ωB97X-D3(BJ) predicts that gaseous CrCp(CO)2(NO)⁻ (doublet, anion of: dicarbonyl(cyclopentadienyl)(nitrosyl)chromium) has a Cp-Cr-N angle of 122 degrees.